## ScAlN2 (P-6m2), on the lattice of GaAlN2
PBEsol results
hole effective mass (harmonic mean over directions): 0.371 m0

## Pb2HgZnS4 (Cm)
LDA results
hole effective mass (harmonic mean over directions): 1.008 m0

## In2B3N5 (Fmm2), at 1 GPa
vdW-DF-cx results
remark: doubtful
hole effective mass (harmonic mean over directions): 1.066 m0

## ordered Na₀.₇₅Li₀.₂₅Br (No. 215)
LDA results
hole effective mass (harmonic mean over directions): 1.486 m0

## ordered In₀.₅Al₀.₅N (No. 156), (0001) in-plane biaxial strain of +1.5%
revPBE results
hole effective mass (harmonic mean over directions): 0.401 m0

## MgCdZn2O4 (P3m1), -1% uniaxial strain along [1-100]
PBEsol results
hole effective mass (harmonic mean over directions): 0.490 m0
E_strain: 0.445 meV per atom
uniaxial stress (+ tensile, − compressive): -0.975 GPa

## MgCaPI (No. 160)
GLLB-SC results
hole effective mass (harmonic mean over directions): 0.635 m0

## PbSr₂O₄ (No. 55)
r²SCAN+D3(BJ) results
hole effective mass (harmonic mean over directions): 2.504 m0

## 2H-WSSe (No. 186), (0001) in-plane biaxial strain of -1%
PBE+D3(BJ) results
hole effective mass (harmonic mean over directions): 0.760 m0
E_strain: 3.153 meV per atom
direction-averaged in-plane stress σ_ip (positive for tension): -2.772 GPa

## Si clathrate VIII, under 1 GPa pressure
PBE results
hole effective mass (harmonic mean over directions): 0.414 m0
experiment: Si (Fd-3m) at ambient pressure: hole mass 0.52 m_e (density-of-states, heavy and light bands, split-off band excluded)

## BaTeF6 (Fdd2)
r2SCAN results
remark: doubtful
hole effective mass (harmonic mean over directions): 4.524 m0

## ZnMg₂O₃ (No. 164), uniaxial strain ε = -1.6% along [0001]
PBEsol results
hole effective mass (harmonic mean over directions): 1.073 m0
E_strain: 2.218 meV per atom
uniaxial stress (+ tensile, − compressive): -4.655 GPa

## Ga3AlP4 (P3m1)
rSCAN results
hole effective mass (harmonic mean over directions): 0.308 m0

## ordered Cd₀.₅Zn₀.₅SiO₃ (No. 146), uniaxial strain ε = +3% along [11̄00]
PBE results
remark: doubtful
hole effective mass (harmonic mean over directions): 2.109 m0

## AlInO₃ (No. 160), (112̄0) in-plane biaxial strain of -3%
PBEsol results
remark: doubtful
hole effective mass (harmonic mean over directions): 1.555 m0

## Bi₂Ba₃O₆ (No. 139)
LDA results
remark: doubtful: the gap is so narrow that the bands may be inverted
hole effective mass (harmonic mean over directions): 0.187 m0